Calculated properties

compound & symmetry & method & remark & net moment [μB/atom] \\
\hline
Y2Ge2O7 & P-1, #2 & r2SCAN & - & 0.00 \\
PrRhBr & P-3m1, #164 & r2SCAN+rVV10 & 4f moments left out & 0.00 \\
Zr2PdSb3 & P-4m2 & r2SCAN & - & 0.00 \\
Pb2Te3 & C2/c, #15 & r2SCAN+rVV10 & - & 0.00 \\
Sc2Co5B4 & Fmmm & r2SCAN & - & 0.00 \\
La3Ag3As4 & I-43d, #220 & r2SCAN & - & 0.00 \\
CaY15Si16 & Cmm2, #35 & r2SCAN & - & 0.00 \\
CaNi3 & R-3m, #166 & LDA & the magnetic order is undecided & 0.00 \\